Calculated properties

* the reaction N2O* → N2* + O* on Ir(111) precovered with 1.9 (Cp) per nm², 1.61 nm² cell: rev-vdW-DF2 (remark: this method missed its lab check on clean surfaces' barriers; the layer rearranges into a lower form than its reference; the layer has a lower arrangement that the search missed; counts from the reactant's rearranged layer; the top may be too high, as its layer is in a higher form than the reactant's) activation energy from the adsorbed reactant 0.12 eV
* reaction Rh(MeCp)(chd)* → Rh(chd)* + (MeCp)* on Rh(111) precovered with 1.3 (MeCp) per nm², 1.57 nm² cell, chd: 1,3-cyclohexadiene: rev-vdW-DF2 (remark: this method missed its lab check on clean surfaces' barriers; the saddle is mainly another motion than the bond's breaking) activation energy from the adsorbed reactant 0.59 eV
* HCOOH* → HCOO* + H* on Ru(0001) at a MeCp precoverage of 1.9 nm⁻², A = 1.59 nm²: rev-vdW-DF2 (remark: this method missed its lab check on clean surfaces' barriers) activation energy from the adsorbed reactant 0.23 eV, activation energy of the reverse reaction from the separately adsorbed products 1.63 eV
* reaction MoO(acac)2* → MoO(acac)* + acac* on Mo(111), acac: acetylacetonate: rev-vdW-DF2 (remark: this method missed its lab check; the saddle has no imaginary mode on a rigid slab; the barrier may be far too high, as the path may not begin at the reactant's lowest pose; DFT didn't follow the whole path) activation energy from the adsorbed reactant 0.26 eV